Within PET-OMat corrected by r2SCAN, Rb3KLi2Fe2F12 (space group Pn-3m) (temperature: 800) is found to have a difference between the largest and the smallest expansion along the cell's axes, from 300 K to 800 K, in dynamics under a potential corrected by DFT of 0.0 10⁻⁶/K.